DFT results

Q: What does r²SCAN+rVV10 give for Ba4HgI5 [Immm]?
A: The electric field gradient Vzz at Hg is -3.64 ×10²¹ V/m², the EFG asymmetry parameter η at the Hg site is 0.40, the absolute value of eQV_zz/h at the mercury nucleus is 34.0 MHz and the highest-frequency Hg NQR line is 17.5 MHz.

Q: What does r2SCAN give for Pd4AuBi [C2/m]?
A: The electric field gradient Vzz at Au is 17.9 ×10²¹ V/m², the EFG asymmetry parameter η at the Au site is 0.20, the absolute value of eQV_zz/h at the gold nucleus is 237 MHz and the highest-frequency Au NQR line is 120 MHz.

Task: estimate the r2SCAN result for Ti2AuGa3 [Imm2].
Answer: electric field gradient Vzz at Au 6.68 ×10²¹ V/m² and EFG asymmetry parameter η at the Au site 0.23

Task: estimate the r2SCAN result for Ba4IrIn [C2/c].
Answer: electric field gradient Vzz at Ir -21.9 ×10²¹ V/m², EFG asymmetry parameter η at the Ir site 0.50, absolute value of eQV_zz/h at the iridium nucleus 432 MHz and highest-frequency Ir NQR line 225 MHz

Q: What does r2SCAN give for Pr2AuP3 [Pnma]?
A: The electric field gradient Vzz at Au is 36.8 ×10²¹ V/m², the EFG asymmetry parameter η at the Au site is 0.32, the absolute value of eQV_zz/h at the gold nucleus is 486 MHz and the highest-frequency Au NQR line is 247 MHz.

Task: estimate the r2SCAN result for Sc4Mg3Pt [P4/mmm].
Answer: electric field gradient Vzz at Pt -15.1 ×10²¹ V/m² and EFG asymmetry parameter η at the Pt site 0.00

Task: estimate the r2SCAN result for Y4AuGaO [Cmcm].
Answer: electric field gradient Vzz at Au 51.7 ×10²¹ V/m², EFG asymmetry parameter η at the Au site 0.04, absolute value of eQV_zz/h at the gold nucleus 684 MHz and highest-frequency Au NQR line 342 MHz

Task: estimate the r2SCAN result for NiPd5Au2 [Pbam].
Answer: electric field gradient Vzz at Au -4.14 ×10²¹ V/m² and EFG asymmetry parameter η at the Au site 0.09

Task: estimate the r2SCAN result for TiNbAu [P2_1/m].
Answer: electric field gradient Vzz at Au 14.0 ×10²¹ V/m², EFG asymmetry parameter η at the Au site 0.04, absolute value of eQV_zz/h at the gold nucleus 186 MHz and highest-frequency Au NQR line 92.9 MHz

Q: What does r2SCAN give for Sr2IrGa3 [P6_3/mmc]?
A: The electric field gradient Vzz at Ir is -8.58 ×10²¹ V/m² and the EFG asymmetry parameter η at the Ir site is 0.00.

Task: estimate the r²SCAN+rVV10 result for Ba8PdPt3 [R-3m].
Answer: electric field gradient Vzz at Pt -3.36 ×10²¹ V/m² and EFG asymmetry parameter η at the Pt site 0.25

Q: What does r2SCAN give for ScAu2Sn [Cmcm]?
A: The electric field gradient Vzz at Au is 12.5 ×10²¹ V/m² and the EFG asymmetry parameter η at the Au site is 0.48.